r2SCAN run on diffusion of the Al vacancy along the Σ3 (111)[1-10] symmetric tilt grain boundary in CsCl-type NiAl (remark: not checked against measurements) finished: energy change on moving the defect from bulk NiAl to the boundary (negative if energetically favourable) = -0.21 eV